1. Ru(CH2C(CH)CH2)* → Ru* + CH2C(CH)CH2* on Ru(10-15): non-spin-polarized r2SCAN+rVV10//rev-vdW-DF2 (remark: the same calculation in rev-vdW-DF2 missed its lab check; these minima needn't be the lowest) forward Eb with the local minimum just ahead of the TS on the path as initial state 0.597 eV, reverse activation energy relative to the adjacent product-side local minimum 0.062 eV